Calculated properties

cubic MoCs$_{2}$Br$_{6}$ (space group No. 225), point defect Te$_{\mathrm{Br}}$, 1-in-24 replacement by r2SCAN (remark: doubtful: the cells may differ in a second way, such as a distortion that only some of them made, so their differences needn't come from the stated change) -> substitutional energy 1.56 eV
Sc3PtAu2In3 (space group P31m), Ni substituting for Au, 1 in 6 by HSE06 -> substitutional energy 0.88 eV
B2 cobalt aluminide (space group No. 221), point defect Cu$_{\mathrm{Co}}$, 1-in-16 replacement by r2SCAN -> substitutional energy 1.03 eV
perovskite SrHfS3 (space group Pnma), Sc substituting for Sr, 1 in 8 by PBEsol (remark: doubtful) -> substitutional energy 1.18 eV
Nb (niobium metal), point defect Al$_{\mathrm{Nb}}$, 1-in-32 replacement by vdW-DF3-opt1 -> substitutional energy -0.77 eV
Sc2AsTe (space group R-3m), Se substituting for Te, 1 in 7 by PET-OMat-S (machine-learned potential) -> substitutional energy -0.73 eV
chalcopyrite zinc germanium arsenide (space group No. 122), point defect Nb$_{\mathrm{Ge}}$, 1-in-10 replacement by HSE06 -> substitutional energy 0.83 eV
tetragonal In$_{2}$Mg$_{6}$N (space group No. 123), point defect Sn$_{\mathrm{In}}$, 1-in-8 replacement by OFR2 (remark: doubtful: it includes the strain energy of another functional's geometry) -> substitutional energy -0.21 eV
tetragonal Bi$_{2}$SnZn (space group No. 122), point defect In$_{\mathrm{Sn}}$, 1-in-8 replacement by r2SCAN -> substitutional energy -0.17 eV
ScNiGa4 (space group P21/m), In substituting for Ga (2-fold site), 1 in 16 by HSE06 -> substitutional energy 0.58 eV
orthorhombic ordered Sc$_{0.875}$Al$_{0.125}$N (space group No. 47), point defect P$_{\mathrm{N}}$ (site 1 of 4), 1-in-16 replacement by SOGGA -> substitutional energy 3.14 eV
trirutile nickel tantalate, vanadium at the Ta position, 1-in-8 replacement by LDA (remark: doubtful: it includes the strain energy of another functional's geometry) -> substitutional energy 2.26 eV
tetragonal CdAs$_{2}$ (cadmium diarsenide) (space group No. 98), point defect Zn$_{\mathrm{Cd}}$, 1-in-8 replacement by LDA (remark: doubtful: it includes the strain energy of another functional's geometry) -> substitutional energy -0.01 eV
orthorhombic ordered SrAu$_{2}$Ga$_{1.5}$Al$_{0.5}$ (space group No. 21), point defect Ag$_{\mathrm{Au}}$ (site 3 of 3), 1-in-12 replacement by SevenNet-0 (machine-learned potential) -> substitutional energy 0.90 eV
monoclinic ordered YSc$_{2.5}$Al$_{0.5}$N$_{4}$ (space group No. 12), point defect C$_{\mathrm{N}}$ (next to 4 Sc and 2 Y), 1-in-16 replacement by MACE-MPA-0 (machine-learned potential) -> substitutional energy 3.51 eV
hexagonal Nb$_{3}$S$_{4}$ (space group No. 176), point defect Zr$_{\mathrm{Nb}}$, 1-in-12 replacement by r2SCAN -> substitutional energy -1.13 eV
monoclinic Pb$_{2}$NaO$_{6}$I (space group No. 14), point defect Se$_{\mathrm{O}}$ (site 1 of 3), 1-in-24 replacement by r2SCAN -> substitutional energy 3.12 eV
Au4Ag (space group C2/m), In substituting for Au, 1 in 24 by PET-MAD-S 1.6 (machine-learned potential) -> substitutional energy -0.41 eV
monoclinic SnGe$_{5}$ (space group No. 4), point defect Sb$_{\mathrm{Ge}}$ (site 5 of 5), 1-in-20 replacement by r2SCAN -> substitutional energy 0.37 eV
gamma titanium aluminide, point defect Ba$_{\mathrm{Ti}}$, 1-in-16 replacement by SevenNet-0 (machine-learned potential) -> substitutional energy 3.72 eV
B2PSb (space group R3m), Si substituting for P (site 2 of 2), 1 in 18 by PET-MAD-S 1.6 (machine-learned potential) -> substitutional energy 0.93 eV
orthorhombic Rh$_{3}$MnLa$_{2}$Sb$_{4}$ (space group No. 21), point defect Ag$_{\mathrm{Rh}}$ (5-fold site), 1-in-9 replacement by r2SCAN -> substitutional energy 1.44 eV
hexagonal Nb$_{3}$Te$_{4}$ (space group No. 176), point defect Sn$_{\mathrm{Nb}}$, 1-in-12 replacement by r2SCAN+SOC (remark: doubtful: it includes the strain energy of another functional's geometry) -> substitutional energy 2.28 eV
SnGe3 (space group R-3m), Al substituting for Sn, 1 in 8 by MACE-MPA-0 (machine-learned potential) -> substitutional energy -0.07 eV
cubic Al$_{2}$CoRh (space group No. 225), point defect Fe$_{\mathrm{Co}}$, 1-in-8 replacement by r2SCAN+rVV10 -> substitutional energy 0.48 eV
hexagonal InCoSc$_{3}$ (space group No. 194), point defect Ni$_{\mathrm{Co}}$, 1-in-6 replacement by SCAN+rVV10 (remark: doubtful: it includes the strain energy of another functional's geometry) -> substitutional energy -0.36 eV
tetragonal InPd$_{6}$Mn (space group No. 123), point defect Pb$_{\mathrm{In}}$, 1-in-4 replacement by r2SCAN -> substitutional energy 0.73 eV
LaPtPdIn (space group P-6m2), Ag substituting for Pt, 1 in 8 by r2SCAN+rVV10 -> substitutional energy 1.25 eV
rhombohedral SrLi$_{4}$As$_{2}$ (space group No. 166), point defect S$_{\mathrm{As}}$, 1-in-14 replacement by optB88-vdW (remark: doubtful: it includes the strain energy of another functional's geometry) -> substitutional energy -0.88 eV
tetragonal Zn$_{2}$CdSe$_{3}$ (space group No. 119), point defect Al$_{\mathrm{Cd}}$, 1-in-5 replacement by r2SCAN -> substitutional energy 0.84 eV
monoclinic ZnCa$_{5}$O$_{6}$ (space group No. 12), point defect In$_{\mathrm{Ca}}$ (site 3 of 3), 1-in-20 replacement by HSE06 (remark: doubtful: it includes the strain energy of another functional's geometry) -> substitutional energy 5.13 eV
cubic Co$_{4}$ZrMg (space group No. 216), point defect Sn$_{\mathrm{Mg}}$, 1-in-4 replacement by r2SCAN -> substitutional energy -0.11 eV